DFT results

Compound, Space group, Method, Remark, Result
SnMg2Ca8, "Immm, No. 71", r²SCAN, -, average QTAIM charge of Ca 1.10 e; average QTAIM charge of Mg -2.94 e; average QTAIM charge of Sn -2.94 e
CrCaSi2O6, "C2/c, No. 15", r2SCAN+U, -, "DOS effective mass md* of the conduction band 4.8 m0; effective density of states in the conduction band at 300 K 2.6e+20 cm^-3; energy separation to the next conduction band of the same spin 0.12 eV; m*_DOS,h 28 m0; NV (300 K) 3.8e+21 cm^-3; splitting between the top valence band and the next same-spin band 0.00 eV"
Ni3Cu, Cmmm, r²SCAN, -, average volume per atom 10.7 Å³/atom
TbBO3, Ama2, r2SCAN shifted to the HSE06 gap, -, long-wavelength refractive index 1.76; ε∞ 3.11; optical constant n at 589 nm 1.78; birefringence in the long-wavelength limit 0.088; birefringence at 589 nm 0.092; Abbe number (νd) 60
Zn3AgMg, "P2_1/m, No. 11", r²SCAN, -, average atomic basin volume of magnesium from Bader analysis 6.8 Å³; average atomic basin volume of silver from Bader analysis 22.2 Å³; average atomic basin volume of zinc from Bader analysis 17.5 Å³
Co5W, "P-62m, No. 189", r²SCAN, -, enthalpy of formation 0.17 eV atom⁻¹
NH5VSe2O7, "P2_1/m, No. 11", r2SCAN+U, -, formation energy relative to the convex hull 60 meV/atom; density 3.42 g cm⁻³
AgPd2NiSc4, "R-3m, No. 166", r²SCAN, "metallic, and in good metals electrons carry most of the heat", ratio of bulk to shear moduli (K/G) 3.03; longitudinal speed of sound 4.94 km/s; transverse wave speed cT 2.36 km/s; vm 2.66 km/s; characteristic Debye temperature Θ 303 K; minimum phonon thermal conductivity 0.79 W/m-K
WLa2O6, "P2/c, No. 13", HSE06, -, calculated E_gap 4.72 eV
GaZn2Rh4Hf, "P4/mmm, No. 123", r²SCAN, -, real relative permittivity (n² − k²) at 633 nm 7.2; imaginary part of the dielectric constant at a wavelength of 633 nm 18
WCaBa2N4, "Fddd, No. 70", r²SCAN, -, ratio of bulk to shear moduli (K/G) 2.02; longitudinal speed of sound 4.69 km/s; transverse wave speed cT 2.56 km/s; vm 2.85 km/s; characteristic Debye temperature Θ 323 K; minimum phonon thermal conductivity 0.79 W/m-K
Sr2Mn2O5, Pbam, r2SCAN+U, -, splitting between the top valence band and the next same-spin band 0.03 eV
SrPdAl9, P63/mmc, r²SCAN, -, Pd quadrupolar coupling constant CQ (absolute value) 18.1 MHz; highest pure quadrupole resonance frequency of palladium 5.42 MHz
MoP2, C2/m, r²SCAN, -, absorptive part of the interband relative permittivity at 0.5 eV 12; absorptive part of the interband relative permittivity at 0.75 eV 16; absorptive part of the interband relative permittivity at 1 eV 19; absorptive part of the interband relative permittivity at 1.25 eV 14; absorptive part of the interband relative permittivity at 1.5 eV 11; absorptive part of the interband relative permittivity at 2 eV 15
Ga3Ag2Ca2, "C2/m, No. 12", r²SCAN, -, Ga–Ga nearest-neighbor distance 2.62 Å; NN Ag–Ga separation 2.72 Å; NN Ca–Ag separation 3.06 Å
PtPdBa2O6, "P-3m1, No. 164", r²SCAN, -, ΔE(VB1–VB2) 0.00 eV